Calculated properties

Pb2ScTaO6 (lead scandium tantalate) in Amm2, No. 38, neutral Sc_{i} center, supercell size: 30 atoms, reference: pure elements by optB88-vdW (remark: doubtful) → ΔEf 0.91 eV
WMo2ReS8 in Pmm2, neutral Re-on-Mo antisite (site 1 of 2), 24-atom cell, from the pure elements by vdW-DF-C09 (remark: doubtful: it includes the strain energy of another functional's geometry) → ΔEf 1.68 eV